[r2SCAN meta-GGA] Ga4B6O15 (R3): theoretical density = 3.64 g/cc, energy relative to the most stable decomposition products = 29 meV per atom, cohesive energy = 6.00 eV/atom
[r²SCAN+U] Li2CoSiO4 (I-4): theoretical density = 3.33 g/cc
[r²SCAN+rVV10] Tl2GeF6 (Fm-3m): theoretical density = 6.66 g/cc, energy relative to the most stable decomposition products = 14 meV per atom, cohesive energy = 4.04 eV/atom
[r²SCAN+rVV10] MgPdBr6 (R-3): theoretical density = 4.92 g/cc, cohesive energy = 2.61 eV/atom
[r2SCAN meta-GGA] NbRhPt (Pnma), spin-unpolarized: theoretical density = 13.94 g/cc, cohesive energy = 6.46 eV/atom, density of states at the Fermi level = 0.80 per eV per atom
[r2SCAN meta-GGA] HfTa2B7 (Pmmm), spin-unpolarized: theoretical density = 10.99 g/cc, cohesive energy = 7.18 eV/atom, density of states at the Fermi level = 0.19 per eV per atom
[r²SCAN+rVV10] La2Bi4Te7F4 (R-3m): theoretical density = 7.31 g/cc, energy relative to the most stable decomposition products = 16 meV per atom, cohesive energy = 4.10 eV/atom
[r²SCAN+U] CrVF6 (R-3): theoretical density = 3.75 g/cc, energy relative to the most stable decomposition products = -2 meV per atom
[r2SCAN meta-GGA] Tc6N (P-31m): theoretical density = 10.93 g/cc, energy relative to the most stable decomposition products = 64 meV per atom, cohesive energy = 6.10 eV/atom, density of states at the Fermi level = 0.59 per eV per atom
[DFT (PBE)] CsZn2F5 (P-62m): theoretical density = 4.34 g/cc, energy relative to the most stable decomposition products = 34 meV per atom, cohesive energy = 3.49 eV/atom
[DFT (PBE)] Ca3PN (Pm-3m): theoretical density = 2.61 g/cc, energy relative to the most stable decomposition products = 31 meV per atom, cohesive energy = 3.93 eV/atom
[r²SCAN+rVV10] magnesiochromite (MgCr2O4): theoretical density = 4.45 g/cc, energy relative to the most stable decomposition products = -38 meV per atom, cohesive energy = 5.64 eV/atom; vs measured: density = 4.415 g/cm³ (picrochromite, spinel, 299 K, X-ray diffraction)
[r2SCAN meta-GGA] TiCoH6 (F-43m): theoretical density = 3.58 g/cc, energy relative to the most stable decomposition products = 89 meV per atom, cohesive energy = 3.04 eV/atom, density of states at the Fermi level = 0.28 per eV per atom
[DFT (PBE)] BaHfCl6 (Fddd): theoretical density = 3.01 g/cc, energy relative to the most stable decomposition products = 18 meV per atom, cohesive energy = 4.25 eV/atom
[r2SCAN meta-GGA] Li2WS4 (I-42m): theoretical density = 3.13 g/cc, energy relative to the most stable decomposition products = 71 meV per atom, cohesive energy = 4.24 eV/atom
[r2SCAN meta-GGA] patronite VS4: theoretical density = 2.62 g/cc, energy relative to the most stable decomposition products = -34 meV per atom, cohesive energy = 3.96 eV/atom; vs measured: density = 2.81 g/cm³ (patronite, measured specific gravity)